Computed values

crystal & space group & theory & cell volume per atom [Å³ per atom] \\
\hline
Al$_{2}$Sc$_{6}$N & No. 225 & PET-OMAD-S (machine-learned potential) & 19 \\